Computed values

| Crystal | Space group | System | Theory | Remark | Formation energy at the VBM for charge state -3 [eV] |
|---|---|---|---|---|---|
| α-Si3N4 | P31c | Mn on Si's site, on the 6c site with 4 N neighbours at a mean 1.74 Å, in the growth that favours it most, with chemical potentials relative to the elements of -0.66 eV for Mn and -1.6 eV for Si | r2SCAN with HSE06 band edges | an unsure finite-size correction; not checked against measurements | 15.47 |